{"formula": "Rh2 Th5", "sg": "C2/c", "case": "(100) surface", "xc": "r²SCAN", "work function Φ [eV]": 2.66}
{"formula": "Al2 Ni1 O4", "sg": "Pnma", "xc": "r2SCAN+U", "magnetic moment [μB/atom]": 0.00}